Simulation summary

SevenNet-l3i5 (machine-learned potential) gives GeSb3 in R-3m a V/N of 30 Å3/atom.

GGA-PBEsol gives In3AlSb2As2 in R3m a V/N of 30 Å3/atom.

r²SCAN predicts that Sr2SnGe2 in P2/m has a V/N of 28 Å3/atom.

optB88-vdW gives Y2Ag2Se3S in Cm (under 6 GPa pressure) a V/N of 23 Å3/atom.